Calculated properties

Within ωB97M-V/SMD//B3LYP-D4, the intermediate in the aqueous cleavage of the Sn-O bond of Sn(CH3)(OH)2-OSn(OH)2CH3 (a cluster model of a tin-oxo resist) by acetic acid (3 further explicit waters, etchant at 1 mol/L, a path on which the metal first binds the new group; at this point: with the bond whole and a new group other than water on the metal) is found to have a Wiberg bond index of the Sn–O bond to the leaving group of 0.34, an IAO atomic charge at the Sn centre of 1.83 e and a q_IAO(leaving O) of -0.86 e. Within ωB97M-V/SMD//B3LYP-D4, the intermediate in the aqueous cleavage of the Sn-O bond of Sn(OH)3-OSn(OH)2CH3 (a cluster model of a tin-oxo resist) by HCl (3 further explicit waters, etchant at 1 mol/L, its parts already together, a path on which the metal first binds the new group; at this point: with the bond whole and a new group other than water on the metal) is found to have a Wiberg bond index of the Sn–O bond to the leaving group of 0.33, an IAO atomic charge at the Sn centre of 1.82 e, a q_IAO(leaving O) of -0.84 e and a WBI of the newly formed Sn–Cl bond of 0.63. Within ωB97M-V/SMD//B3LYP-D4, the second intermediate in the aqueous cleavage of the Sn-O bond of Sn(OH)3-OSn(OH)3 (a cluster model of SnO2) by H2O2 (keeping its O-O bond) (3 further explicit waters, etchant at 1 mol/L, a path on which the metal first binds the new group; at this point: with the bond whole and a new group other than water on the metal) is found to have a Wiberg bond index of the Sn–O bond to the leaving group of 0.43, an IAO atomic charge at the Sn centre of 1.95 e and a q_IAO(leaving O) of -0.86 e. Within ωB97M-V/SMD//B3LYP-D4, the second intermediate in the aqueous cleavage of the Sn-O bond of Sn(OH)3-OSn(OH)3 (a cluster model of SnO2) by two HF (3 further explicit waters, etchant at 1 mol/L, its parts already together, a path on which the metal first binds the new group; at this point: with the bond whole and a new group other than water on the metal) is found to have a Wiberg bond index of the Sn–O bond to the leaving group of 0.40, an IAO atomic charge at the Sn centre of 2.04 e and a q_IAO(leaving O) of -0.86 e. the second intermediate in the aqueous cleavage of the Sn-O bond of Sn(OH)3-OGa(OH)2(H2O) (a cluster model of an oxide of In, Ga, Zn or Sn, such as IGZO or ITO) by oxalic acid (3 further explicit waters, etchant at 1 mol/L, a path on which the metal first binds the new group; at this point: with the bond whole and a new group other than water on the metal) was studied in ωB97M-V/SMD//B3LYP-D4, where its Wiberg bond index of the Sn–O bond to the leaving group equals 0.42, its IAO atomic charge at the Sn centre equals 1.98 e and its q_IAO(leaving O) equals -0.84 e. the TS2 structure on the Sn–O cleavage pathway of Sn(OH)₃-OSn(OH)₃ (a molecular model of SnO₂) reacting with HF in water (1 further explicit water, etchant at 1 mol/L, a path on which the metal first binds the new group; at this point: Sn-O breaks) was studied in ωB97M-V/SMD//B3LYP-D4, where its Wiberg bond index of the Sn–O bond to the leaving group equals 0.03, its IAO atomic charge at the Sn centre equals 2.08 e and its q_IAO(leaving O) equals -0.90 e. the intermediate in the aqueous cleavage of the Sn-O bond of Sn(CH3)(OH)2-OSn(OH)2CH3 (a cluster model of a tin-oxo resist) by HCl (3 further explicit waters, etchant at 1 mol/L, its parts already together, a path on which the metal first binds the new group; at this point: with the bond whole and a new group other than water on the metal) was studied in ωB97M-V/SMD//B3LYP-D4, where its Wiberg bond index of the Sn–O bond to the leaving group equals 0.34, its IAO atomic charge at the Sn centre equals 1.73 e, its q_IAO(leaving O) equals -0.87 e and its WBI of the newly formed Sn–Cl bond equals 0.57. Within ωB97M-V/SMD//B3LYP-D4, the first transition state in the aqueous cleavage of the Sn-O bond of Sn(OH)3-OSi(OH)3 (a cluster model of a silicate of Sn) by HCl (3 further explicit waters, etchant at 1 mol/L, its parts already together, a path on which the metal first binds the new group; at this point: Sn-Cl forms) is found to have a Wiberg bond index of the Sn–O bond to the leaving group of 0.63, an IAO atomic charge at the Sn centre of 1.98 e, a q_IAO(leaving O) of -1.02 e and a WBI of the forming Sn–Cl bond of 0.11. intermediate 2 of the Sn(OH)₃-OSn(OH)₃ + HF₂⁻ reaction in water (Sn–O scission, cluster model of SnO₂) (1 further explicit water, etchant at 1 mol/L, a path on which the metal first binds the new group; at this point: with the bond whole and a new group other than water on the metal) was studied in ωB97M-V/SMD//B3LYP-D4, where its Wiberg bond index of the Sn–O bond to the leaving group equals 0.40, its IAO atomic charge at the Sn centre equals 2.02 e, its q_IAO(leaving O) equals -0.87 e and its WBI of the newly formed Sn–F bond equals 0.46. Within ωB97M-V/SMD//B3LYP-D4, the transition state in the aqueous cleavage of the Sn-O bond of Sn(OH)3-OSn(OH)3 (a cluster model of SnO2) by acid hydrolysis with H3O⁺ (6 further explicit waters, etchant at 1 mol/L, hydrolysis; at this point: Sn-O breaks) is found to have a Wiberg bond index of the Sn–O bond to the leaving group of 0.03, an IAO atomic charge at the Sn centre of 2.00 e and a q_IAO(leaving O) of -0.86 e. the first transition state in the aqueous cleavage of the Sn-O bond of Sn(OH)3-OSn(OH)3 (a cluster model of SnO2) by HBr (3 further explicit waters, etchant at 1 mol/L, its parts already together, a path on which the metal first binds the new group; at this point: Sn-Br forms and H transfer) was studied in ωB97M-V/SMD//B3LYP-D4, where its Wiberg bond index of the Sn–O bond to the leaving group equals 0.36, its IAO atomic charge at the Sn centre equals 1.94 e, its q_IAO(leaving O) equals -0.84 e and its WBI of the forming Sn–Br bond equals 0.13. Within ωB97M-V/SMD//B3LYP-D4, the intermediate in the aqueous cleavage of the Sn-O bond of Sn(CH3)(OH)2-OSn(OH)2CH3 (a cluster model of a tin-oxo resist) by F⁻ (3 further explicit waters, etchant at 1 mol/L, a path on which the metal first binds the new group; at this point: with the bond whole and a new group other than water on the metal) is found to have a Wiberg bond index of the Sn–O bond to the leaving group of 0.38, an IAO atomic charge at the Sn centre of 1.88 e, a q_IAO(leaving O) of -0.89 e and a WBI of the newly formed Sn–F bond of 0.42.